DFT results

* C2H2CdClN3 (C2/c): r2SCAN+rVV10 shifted to the HSE06 gap zero-frequency electronic refractive index 1.80, high-frequency dielectric constant ε∞ 3.25, n at 589 nm 1.83, long-wavelength refractive-index anisotropy 0.035, birefringence at a wavelength of 589 nm 0.035, Abbe coefficient 36